Calculations on trimagnesium diantimonide (space group #164) with HSE yield a theoretical band-gap energy of 0.61 eV. In the lab, Mg3Sb2 (P-3m1) shows a band gap of 0.82 eV (α, 298 K).